First-principles data

compound	symmetry	case	functional	remark	result
Sc<sub>3</sub>IrO	Cmcm, orthorhombic	selenium substitutional on oxygen, 1 in 6	MACE-MPA-0 (machine-learned potential)	-	ΔE<sub>sub</sub> 4.9 eV
Rb<sub>2</sub>NaMnO<sub>4</sub>	P2<sub>1</sub>/m, monoclinic	rhenium substitutional on manganese, 1 in 4	r²SCAN	-	lattice parameter along the a axis 5.985 Å; lattice constant b 5.945 Å; c-axis lattice parameter 7.951 Å; average distance from the impurity site to the 4 nearest atoms 1.813 Å; per-atom volume change ΔV/V<sub>0</sub> 2.083 %
Ba<sub>2</sub>Au<sub>5</sub>SbAs<sub>2</sub>	P-4m2, tetragonal	-	HSE06	-	theoretical band gap 0.0 eV
rocksalt strontium polonide	-	(001) surface, 10.1 Å film	PET-MAD-S 1.6 (machine-learned potential)	-	specific surface energy 0.3 J m-2
PtNiO<sub>2</sub>	-	(11-20)-cut slab, about 7 Å thick (on the ordered crystal's own axes)	HSE06	not the ground state; doubtful	spin polarization near E<sub>F</sub> 86.37 %
MgCd<sub>2</sub>S<sub>2</sub>Te	P3m1, trigonal	(11-20) surface, 8.5 Å film	PBEsol+D3	-	theoretical smallest valence-to-conduction band gap at the same k-point 1.730 eV
TiNbWRu	Pmmm, orthorhombic	neutral tungsten antisite on the niobium site, 32-atom cell, from the pure elements	HSE06	doubtful: it includes the strain energy of another functional's geometry	defect formation energy 0.4 eV
SbVO4	I41md	neutral O vacancy (next to 2 Sb and 1 V), 24-atom cell	sX-LDA	doubtful: the moment doesn't fit the electron count, so bands are partly filled on this k-mesh	theoretical widest band gap in the vicinity of the Fermi level 0.351 eV; theoretical ε(lowest unoccupied) − ε(highest occupied) 0.000 eV; total magnetization of the cell 6.25 Bohr magnetons; maximum spin magnetic moment on a single atom 1.939 Bohr magnetons